| compound | case | method | remark | result |
|---|---|---|---|---|
| cerium-doped o-HfO2 (Pbcn), dopant content 6.25% of cation sites | +1% biaxial strain relative to the polar phase's (001) plane, lowest-energy orientation for this phase, one Hf30Ce2O64 SQS cell | PBEsol | not checked against measurements | ΔE relative to the polar Pca2_1 film 95.4 meV per formula unit |
| N vacancy with added F near the interface of SiO2 on the polar faces of GaN | N-face GaN(000-1)/SiO2, interface no. 2, 5.9 Å on the GaN side | HISS | one site in one model; not checked against measurements | detachment energy of fluorine as a free atom, with the charge state staying at +2 6.49 eV; detachment energy of fluorine as a free atom, with the charge state staying at +1 3.84 eV; detachment energy of fluorine as a free atom, with the charge state staying at 0 4.42 eV; binding energy with respect to free atomic fluorine for a mid-gap Fermi level in GaN (positive means favourable) 5.23 eV; F removal energy referenced to the free atom at EF = Ev + Eg of GaN (positive if bound) 3.96 eV |
| gaseous GeMe2(OMe)2 | name: dimethoxydimethylgermane | G0W0@ωB97X-D3(BJ)//ωB97X-D3(BJ) | - | vertical ionization energy from occupied level 7 (counted from the HOMO, degenerate levels as one) 14.8 eV; vertical ionization energy from occupied level 8 (counted from the HOMO, degenerate levels as one) 15.1 eV; vertical ionization energy from occupied level 9 (counted from the HOMO, degenerate levels as one) 15.2 eV; vertical ionization energy from occupied level 10 (counted from the HOMO, degenerate levels as one) 15.6 eV; vertical ionization energy from occupied level 11 (counted from the HOMO, degenerate levels as one) 15.8 eV; vertical ionization energy from occupied level 12 (counted from the HOMO, degenerate levels as one) 17.5 eV |
| m-O2Zr | C-Si pair (C_O–Si_Zr), charge -1, spin 1/2, on the O site with 4 Zr at a mean 2.21 Å, about C1 symmetry, nucleus: Zr with 6 O at 2.04 to 2.30 Å and 1 C at 2.38 Å, 2.38 Å from the atom with the most spin | r²SCAN on HSE06 geometries | this charge is never the stable one | CQ(⁹¹Zr) -29.0 MHz; N↑ − N↓ in the atom's Voronoi cell 0.059 electrons |